First-principles data

When a regular Ga-O bond in the near-interface region of Al2SiO5 on the (0001) surface of GaN (0.1 Å into the amorphous Al2SiO5 from interface 1, the Ga face, (0001), of GaN against Al2SiO5, total charge 0, reaction: Ga-O + H2 → Ga-H + H-O) is calculated with r2SCAN+rVV10 (remark: one path at one site in one model; not checked against measurements), the activation barrier in the forward direction is 1.22 eV.
We ran DD-PBE0 on HSE06 geometries on Ga incorporated on the Sn sublattice complexed with Nb incorporated on the Sn sublattice in tetragonal rutile SnO2 (charge +1, spin 1/2, about Cs symmetry, nucleus: Sn with 6 O at 2.06 to 2.07 Å, 4.67 Å from the atom with the most spin) (remark: the isotropic part lacks core polarization) and found that its ¹¹⁹Sn isotropic hyperfine parameter is 12.9 MHz and its anisotropic ¹¹⁹Sn hyperfine coupling constant b (A∥ = a + 2b) is 0.37 MHz.
When an O atom (bonded to 2 In and 2 Ga; 2.60 Å from the defect) at an O vacancy (charge 0; the missing O was bonded to 3 In and 1 Ga; nearest metals In at 1.7 Å, Ga at 2.1 Å, In at 2.3 Å, In at 2.4 Å and Ga at 3.0 Å) in amorphous oxide of In and Ga in the atomic ratio 1:2 is calculated with LAK on r2SCAN geometries (remark: such values missed their lab check; a learned potential made the glass; the sign means little, as η is near 1), the nuclear quadrupole coupling constant C_Q of ¹⁷O is -2.02 MHz.
We ran r2SCAN with semicore states on the amorphous oxide of In and Zn in the atomic ratio 1:2 (no defects) (remark: such values missed their lab check; a learned potential made the glass) and found that its ¹⁷O C_Q magnitude averaged over sites and over 7 quenched models is 2.53 MHz, its smallest site-averaged ¹⁷O C_Q magnitude among 7 quenched models is 2.21 MHz, its maximum over 7 quenched structures of the average absolute quadrupolar coupling C_Q for ¹⁷O is 2.72 MHz, its 1σ configurational spread of the mean ¹⁷O quadrupole coupling magnitude C_Q among 7 quenched configurations is 0.17 MHz, its average absolute ⁶⁷Zn quadrupole coupling constant C_Q over 7 quenched models is 21.0 MHz and its lowest average absolute ⁶⁷Zn quadrupole coupling constant C_Q of 7 quenched models is 19.8 MHz.
When a surface Hf atom (bonded to 2 O and 5 F; 1.9 Å below the adsorbate-free surface's top heavy atom) beside intact adsorbed HfCl4 on amorphous HfO2 with 6.7 F per nm² (coverage 0.84 per nm²) is calculated with r2SCAN on r2SCAN+rVV10 geometries (remark: one small patch, and a learned potential made the glass; the surface is metastable, as it has a lower form; a bond of the surface opens), the Bader effective charge of hafnium in the ground state is 2.74 e and the QTAIM charge of Hf in the presence of the core hole, including the hole's charge is 2.93 e.
We ran r2SCAN+rVV10 on an S vacancy with added O near the interface of amorphous Al2O3 on monolayer MoS2 (1.5 Å into the monolayer MoS2 from interface 1) (remark: one site in one model; not checked against measurements) and found that its reaction energy for passivation exchanging atoms with gas-phase O2, Fermi level at mid-gap of monolayer MoS2, exothermic negative is -4.33 eV and its passivation reaction energy (negative if exothermic) from H2O, releasing H2 (Fermi level at mid-gap of monolayer MoS2) is -1.84 eV.
We ran HISS on the C interstitial in zinc-blende GaAs (total magnetic moment 1 μB for q = +1 and 2 μB for q = 0, metastable configuration at q = +1) (remark: the spin is unsure; such barriers missed their lab check, and real ones can be far lower) and found that its classical electron trapping barrier from configuration-coordinate potential energy curves, defect charge +1 before capture is 1.71 eV, its non-radiative electron-capture barrier by Marcus theory, starting from charge state +1 is 2.36 eV, its classical activation energy for hole capture at charge 0, from the CC diagram is 0.02 eV and its Marcus hole-capture barrier, q = 0 is 0.01 eV.
We ran HSE06 on Co incorporated on the Hf sublattice in zircon-type HfSiO4 (charge -1, spin 2, about C2v symmetry, nucleus: Co with 6 O at 2.03 to 2.12 Å, part of the defect and with the most spin) and found that its spin density integrated over the atom's Voronoi cell is 3.272 electrons, its Ns↑ − Ns↓ in the atom's PAW sphere is 0.003 electrons, its atomic p spin population ρp (PAW sphere) is 0.005 electrons and its d-orbital spin population in the atom's PAW sphere is 3.232 electrons.
We ran RPBE on a single B_ad on clean NiSi(010) (standard Pnma setting, b shorter than a and c) (remark: not checked against measurements; it lies within the top layers, so is no ordinary adatom; probably depends on the cell's size; the thin slab distorts; the surface is metastable, as it has a lower form) and found that its Eb of the adatom relative to the free atom (negative = bound) is -5.558 eV.
When CH3CH2I* → CH3CHI* + H* on Ru(0001) precovered with 11.8 F/nm² (1.02 nm² surface supercell) is calculated with RPBE//rev-vdW-DF2 (remark: the barrier may be far too high, as the path may not begin at the reactant's lowest pose; the clean surface's value is doubtful), the difference in gas-referenced transition-state energy between the covered and clean surfaces (covered − clean) is 2.34 eV.
When diffusion of interstitial Nb in Ti2N [P42/mnm, No. 136] is calculated with optB86b-vdW on r2SCAN geometries (remark: not checked against measurements), the activation energy for migration in the [1-10] direction is 1.05 eV, the activation energy for migration in three dimensions is 1.21 eV, the highest saddle-point energy along the Nb diffusion path relative to bulk Nb is 6.27 eV, the true interstitial energy above the ground-state configuration on a host lattice site is 0.55 eV and the Em for the direct interstitial mechanism, solute never residing on a host site is 0.67 eV.
When the etch step (*N)2(*NH)Si(OCH3) + HCl(g) → (*N)2(*NH)SiCl + CH3OH(g) (HCl replacing OCH3) on β-Si3N4(0001) with 6.0 NH2 and 6.0 NH per nm² (1.50 nm² cell) is calculated with HSE06-D3(BJ)//r2SCAN+rVV10 with a CCSD(T) cluster correction (remark: not checked against measurements), the reaction energy from separated reactants to separated products is 0.11 eV, the adsorbed product complex energy with respect to the isolated reactants is -0.23 eV and the desorption energy of the gas-phase product is 0.34 eV.
When the reaction Ir(EtCp)(chd)* → Ir(chd)* + (EtCp)* on Ir(211) precovered with 7.7 NH per nm² (1.82 nm² cell, chd: 1,3-cyclohexadiene) is calculated with rev-vdW-DF2 (remark: this method missed its lab check on clean surfaces' barriers; it binds differently on the clean surface), the difference in gas-referenced transition-state energy between the covered and clean surfaces (covered − clean) is 3.33 eV.
We ran r2SCAN+rVV10 on the reaction S-S + H2O → S-OH + H-S of one molecule with one S-S bond in glassy GeS2 (at one 2.02 Å bond picked as typical, with the attacked S bonded to 1 S and 1 Ge, and the leaving S to 1 S and 1 Ge at an angle of 105° to the bond, in the product) (remark: a learned potential made the glass) and found that its partial charge of the attacked sulfur from Bader analysis is 0.24 e, its Bader charge q(S) of the leaving atom is -0.30 e, its Bader charge of the oxygen from the molecule is -1.15 e and its AIM charge on the hydrogen atom being transferred is 0.00 e.
When Mg incorporated on the Si sublattice complexed with Sn incorporated on the Si sublattice in α-quartz SiO2 (charge -1, spin 1/2, about C1 symmetry, nucleus: Mg with 4 O at 1.82 to 2.01 Å, part of the defect, 2.01 Å from the atom with the most spin) is calculated with DD-PBE0 on HSE06 geometries (remark: HSE06, which gave the structure, may spread the hole too far), the magnesium-25 quadrupole coupling constant eQV_zz/h is 22.9 MHz and the spin density integrated over the atom's Voronoi cell is -0.009 electrons.
When a Zr atom (bonded to 5 O at 2.02 to 2.13 Å; 3.6 Å from the defect's centre; 0.8 Å into the amorphous ZrO2 from the interface) at an O vacancy (charge 0; 4.1 Å into the amorphous ZrO2 from the interface) in a stack of amorphous ZrO2 on amorphous Al2O3 is calculated with PBEsol ΔSCF on HSE06 geometries (remark: atoms' shifts narrowly missed their lab check; one small model of the interface; includes a wider rearrangement of the stack), the core-level shift (CLS) of Zr 3d from its mean binding energy inside the pristine (defect-free) amorphous ZrO2 is -0.42 eV, the Zr 3d binding energy shift due to initial-state effects, relative to the line averaged over the interior of the amorphous ZrO2 before the defect is introduced is 0.12 eV and the screening contribution to the Zr 3d binding-energy shift with respect to the average inside the a-ZrO2 without the defect is -0.54 eV.